Formula & Space group & Method & Remark & Result \\
\hline
Rh2PdZn3 & Cmmm & r2SCAN meta-GGA & - & CIELAB lightness 78; a* value 0.00; colour coordinate b* 1; C* 1 \\
CaLa₂TiO₆ & R3̄ & r2SCAN meta-GGA & - & basal-plane hole effective mass 1.9 m0; effective hole mass along the crystallographic c axis 2.2 m0 \\
CsClO₂ & Cmcm & r2SCAN meta-GGA & - & mean net atomic charge of Cs from Bader analysis 0.90 e; mean net atomic charge of Cl from Bader analysis 0.92 e; mean net atomic charge of O from Bader analysis -0.91 e \\
Mg2Cr3O8 & P-1 & r2SCAN+U & - & E above hull 88 meV atom⁻¹; density 4.13 g cm⁻³ \\
Cs₂LaPuSe₄ & P2/m & r2SCAN+rVV10 & - & spin splitting between the valence band edges 1.15 eV; spin splitting between the conduction band edges 0.71 eV \\
ScAuAl₂ & Cmcm & r2SCAN meta-GGA & metallic, and in good metals electrons carry most of the heat & B/G ratio 1.85; compressional wave velocity 5.31 km/s; transverse sound velocity 2.98 km/s; average elastic wave velocity vm 3.31 km/s; θ_Debye 378 K; κ_min 0.92 W/mK \\
Fe₂PaO₄ & C2/m & r2SCAN+U & - & minimum iron–oxygen bond distance d_min 1.91 Å; minimum protactinium–oxygen bond distance d_min 2.14 Å \\
Sr₂Ni₃AgSb₄ & P4̄m2 & r2SCAN meta-GGA & - & Sr-4d N(EF) per eV per Sr atom 0.24; Ni-3d N(EF) per eV per Ni atom 0.63; Ag-4d N(EF) per eV per Ag atom 0.077; Sb-5s N(EF) per eV per Sb atom 0.040; Sb-5p N(EF) per eV per Sb atom 0.38 \\
SrPb₂I₆ & C2/m & r2SCAN+rVV10 & - & effective mass of electrons 0.60 m0 \\
FrRb5F6 & C2/m & r2SCAN meta-GGA & - & energy offset between the first and second valence bands 0.00 eV \\
K₅HCl₄ & R3̄m & r2SCAN+rVV10 & - & minimum potassium–hydrogen bond distance d_min 2.93 Å; minimum potassium–chlorine bond distance d_min 3.10 Å \\
Rb₃InTh₂Te₆ & C2/m & r2SCAN+rVV10 & - & principal EFG component Vzz at the In site 4.57 ×10²¹ V/m²; asymmetry parameter of the electric field gradient at In 0.15; absolute value of eQV_zz/h at the indium nucleus 85.3 MHz; highest pure quadrupole resonance frequency of indium 14.2 MHz; principal EFG component Vzz at the Th site -9.80 ×10²¹ V/m²; asymmetry parameter of the electric field gradient at Th 0.90 \\